Q: What does r²SCAN+rVV10 give for an O atom (bonded to 3 Ru of the surface) of the adsorbed product of the step MoO2Cl2 → MoOCl2* + O* on Ru(0001) (clean surface) (coverage 0.99 per nm²) (remark: the product may have lower forms)?
A: The oxygen–ruthenium bond distance to the surface is 1.98 Å and the height above the topmost non-hydrogen atom of the adsorbate-free surface is 1.2 Å.